Calculated properties

rhombohedral CaCdAl4Ge2 (R-3m, rhombohedral)
functional: BEEF-vdW
average volume per atom: 22.1 Å³ per atom

PtNi7 (P-6m2), +0.5% uniaxial strain along [11-20]
functional: DFT (PBEsol)
average volume per atom: 11.1 Å³ per atom